Computed values

Q: What does r2SCAN+rVV10 give for the etch step (*Ge)SiF3 → *GeF + SiF2(g) (SiF2 leaving; once the site has reacted with 2 F2; Ge in place of two of the site's Si neighbours) on (2×1)-reconstructed Si(100) carrying one F on every dimer atom (1.18 nm² cell) (remark: other bonds change too)?
A: The ZPE correction to the reaction energy with products fully separated is -0.10 eV.